DFT results

r2SCAN predicts that Sn3Rh4MgY2 (P-4m2) has an ε″ (interband, 0.5 eV) of 67, an ε″ (interband, 0.75 eV) of 40, an ε″ (interband, 1 eV) of 33, an ε″ (interband, 1.25 eV) of 20, an ε″ (interband, 1.5 eV) of 19 and an ε″ (interband, 2 eV) of 15. r2SCAN gives AlRhY (Pnma) an ε″ (interband, 0.5 eV) of 90, an ε″ (interband, 0.75 eV) of 60, an ε″ (interband, 1 eV) of 37, an ε″ (interband, 1.25 eV) of 31, an ε″ (interband, 1.5 eV) of 25 and an ε″ (interband, 2 eV) of 17. r2SCAN predicts that YAg4 (I4/m) has an ε″ (interband, 0.5 eV) of 15, an ε″ (interband, 0.75 eV) of 18, an ε″ (interband, 1 eV) of 31, an ε″ (interband, 1.25 eV) of 35, an ε″ (interband, 1.5 eV) of 33 and an ε″ (interband, 2 eV) of 20. r2SCAN gives CdRh3Lu2 (P-3m1) an ε″ (interband, 3 eV) of 9.8 and an ε″ (interband, 5 eV) of 9.0. r2SCAN predicts that Pt7InGe2Bi2 (I4/mmm) has an ε″ (interband, 3 eV) of 12 and an ε″ (interband, 5 eV) of 5.9. r2SCAN predicts that GaPd3Sc4 (R-3m) has an ε″ (interband, 0.5 eV) of 117, an ε″ (interband, 0.75 eV) of 42, an ε″ (interband, 1 eV) of 19, an ε″ (interband, 1.25 eV) of 11, an ε″ (interband, 1.5 eV) of 8.0 and an ε″ (interband, 2 eV) of 7.4. r2SCAN gives Pt4Ni2Mo3 (C2/m) an ε″ (interband, 3 eV) of 29 and an ε″ (interband, 5 eV) of 8.7. r2SCAN predicts that GaCoTa (P-62m) has an ε″ (interband, 0.5 eV) of 15, an ε″ (interband, 0.75 eV) of 18, an ε″ (interband, 1 eV) of 15, an ε″ (interband, 1.25 eV) of 23, an ε″ (interband, 1.5 eV) of 29 and an ε″ (interband, 2 eV) of 32.